Simulation summary

LDA predicts that the tin silicide SnSi3 (#12) has a N(E) within ~0.4 eV of EF of 0.168 states/eV per atom. BEEF-vdW predicts that Lu substituting for Sr in strontium copper antimonide SrCuSb (#194) (with 12.5% lutetium) has a N(E) within ~0.4 eV of EF of 0.354 states/eV per atom. GGA-PBEsol predicts that CdPbAsSb (I212121) has a N(E) within ~0.4 eV of EF of 0.197 states/eV per atom. GGA-PBEsol predicts that a neutral Ni monovacancy (site 3 of 3) in PtNi5Al6 intermetallic (#47) (supercell size: 24 atoms) has a N(E) within ~0.4 eV of EF of 0.401 states/eV per atom. HSE predicts that V substituting for Ta in Ta2RhAl3 (P63/mmc) (1 in 12) has a N(E) within ~0.4 eV of EF of 0.469 states/eV per atom. HISS predicts that neutral antisite In on the Fe sublattice in TaFe4In intermetallic (#216) (supercell size: 24 atoms) has a N(E) within ~0.4 eV of EF of 0.244 states/eV per atom, a spin polarisation near the Fermi level of -52.84 %, a net spin magnetic moment per cell of 35.13 μB and a maximum spin magnetic moment on a single atom of 3.009 μB. GGA-PBEsol gives MgMnIn4Se8 (R3m) (remark: not the ground state) a N(E) within ~0.4 eV of EF of 0.156 states/eV per atom, a spin polarisation near the Fermi level of 52.62 % and a maximum spin magnetic moment on a single atom of 4.209 μB. HSE predicts that Ti substituting for Zr (8-fold site) in Zr5Pb3 intermetallic (#193) (sublattice concentration 1/20) has a N(E) within ~0.4 eV of EF of 0.477 states/eV per atom.